Simulation summary

At the HSE12s level, ordered Hf₀.₅Ti₀.₅Ni₂ in F4̄3m shows a density of states within about 0.4 eV of the Fermi level of 0.641 states/eV per atom.

According to HSE, SrInO₃ in Pm3̄m has a density of states within about 0.4 eV of the Fermi level of 0.426 states/eV per atom and a highest zone-centre vibration of the computed cell of 697.6 cm⁻¹.

At the r²SCAN+rVV10 level, Hf2Ta3NbN6 in P-6m2 shows a density of states within about 0.4 eV of the Fermi level of 0.263 states/eV per atom.

According to HSE, SrAuZnSi₂ in F222 has a density of states within about 0.4 eV of the Fermi level of 0.195 states/eV per atom.

At the r²SCAN-L level, ordered PdNi₂Zn₀.₅Cd₂.₅ in I4/mmm shows a density of states within about 0.4 eV of the Fermi level of 0.433 states/eV per atom.

At the r²SCAN+rVV10 level, In₂BiO₂ in Fmmm shows a density of states within about 0.4 eV of the Fermi level of 0.276 states/eV per atom.

At the HSEsol level, RhPdZnGa in Cmm2 shows a density of states within about 0.4 eV of the Fermi level of 0.242 states/eV per atom.

According to r²SCAN-L, ScAu in P4/nmm has a density of states within about 0.4 eV of the Fermi level of 0.950 states/eV per atom.

According to LAK, B2 ruthenium monoaluminide has a density of states within about 0.4 eV of the Fermi level of 0.772 states/eV per atom.

At the r²SCAN level, Sc₆CuAuIn₄ in I4/mmm ((001) biaxial strain, ε = +1.5%) shows a density of states within about 0.4 eV of the Fermi level of 0.701 states/eV per atom, an energy relative to the unstrained cell of 1.508 meV/atom and a mean in-plane stress, positive in tension of 0.917 GPa.

According to SG4, In₅Ge in P2/m has a density of states within about 0.4 eV of the Fermi level of 0.443 states/eV per atom.

According to rVV10, Ti₂V₃S₄Se₆ in P3m1 (cell parameters taken from Ti₂Sn₃S₄Se₆) has a density of states within about 0.4 eV of the Fermi level of 0.811 states/eV per atom, a spin polarisation near the Fermi level of 59.97 % and a largest spin moment on one atom of 1.356 μB.

According to GGA-PBEsol, Ta5Mo in Cmmm has a density of states within about 0.4 eV of the Fermi level of 1.134 states/eV per atom, a shear modulus (Hill average) of 64.34 GPa, a Young's modulus (Hill average) of 175.7 GPa, a highest zone-centre vibration of the computed cell of 197.4 cm⁻¹, a Poisson's ratio (Hill average) of 0.365 and a longitudinal speed of sound in a polycrystal of 4.340 km/s.

At the HSE level, Li₂HfZn₂In in I4/mmm shows a density of states within about 0.4 eV of the Fermi level of 0.351 states/eV per atom.

At the rSCAN level, Zr₃As₄ in I4̄3d shows a density of states within about 0.4 eV of the Fermi level of 0.214 states/eV per atom.

At the DFT-LDA level, Ca₂PdIn in Cmmm shows a density of states within about 0.4 eV of the Fermi level of 0.531 states/eV per atom.